DFT results

When Pd_Mg⁰ in ordered Mg0.5Zn0.5Pd (P4/mmm, No. 123) (relative to the pure elements, supercell of 32 atoms) is calculated with DFT (PBEsol), the defect formation energy is 0.49 eV.